[r²SCAN] Nb3CrGa2C2 [P3m1]: unscreened plasma energy of free electrons = 3.20 eV, least unscreened plasma energy over polarisations = 1.66 eV, lowest plasmon = 19.76 eV, sunlight absorbed by an opaque piece = 46 %, daylight through a 10 nm film = 23 %, width of hyperbolic range = 0.00 eV
[r2SCAN+rVV10] C17H14O7 [P-1]: electron mass (at 19° from a) = 4.6 m_e, electron mass (at 6° from [101]) = 13 m_e